DFT-r2SCAN predicts that HfCo₅ (F4̄3m) has a total magnetic moment per atom of 1.29 Bohr magnetons per atom.
r2SCAN+U predicts that KSrCrF₆ (P31c) (remark: the magnetic order is undecided) has a total magnetic moment per atom of 0.33 Bohr magnetons per atom.
r2SCAN+rVV10 predicts that (H3O)2NaAl3F12 (Pmna) has a total magnetic moment per atom of 0.00 Bohr magnetons per atom.
DFT-PBE predicts that ScFeRh₂ (P4/mmm) has a total magnetic moment per atom of 0.00 Bohr magnetons per atom.